When the manganese cobalt gold nitride Mn$_{2}$Co$_{4}$Au$_{2}$N (space group I4/mmm, tetragonal) is calculated with HSE06, the calculated energy gap is 0.00 eV. We ran BLYP on the vanadium iron sulfide V$_{2}$FeS$_{4}$ (space group C2/m, monoclinic) and found that its density of states N(E) averaged over approximately E$_{F}$ ± 0.4 eV is 0.926 states/eV per atom, its spin polarization near the Fermi level is -24.66 % and its maximum site-projected spin moment is 2.920 Bohr magnetons.